ClF3 adsorbed on amorphous HfO2 with 6.7 F per nm² (coverage 0.84 per nm², intact) was studied in RPBE-D3//r2SCAN+rVV10 (remark: not checked against measurements; partly dissociated, with a bond stretched by over 18%; one small patch, and a learned potential made the glass; the surface is metastable, as it has a lower form; at best metastable, as a reacted form is lower in r2SCAN+rVV10), where its E_ads (negative for stable adsorption) equals -0.74 eV. Within r2SCAN+rVV10//rev-vdW-DF2, Rh(EtCp)(cod) adsorbed on Rh(111) precovered with 5.7 NH per nm² (1.57 nm² cell, cod: 1,5-cyclooctadiene) (remark: the same calculation in rev-vdW-DF2 missed its lab check on clean surfaces; the slab's lower magnetic state isn't used) is found to have an adsorption energy (negative values indicate binding) of -1.26 eV. adsorbed AlH2Cl on θ-CuAl2(101) with mixed Al/Cu termination was studied in r2SCAN+rVV10//rev-vdW-DF2 (remark: the same calculation in rev-vdW-DF2 missed its lab check), where its adsorption energy (negative values indicate binding) equals -1.73 eV and its E_form (ref. Al(s), HCl(g), H2(g)) equals -1.83 eV. EtSH adsorbed on fluorinated bixbyite Y2O3(111), with 9.3 F per nm² (coverage 0.52 per nm², intact) was studied in RPBE-D3//r2SCAN+rVV10 (remark: not checked against measurements; one of several forms of this termination), where its E_ads (negative for stable adsorption) equals -0.59 eV.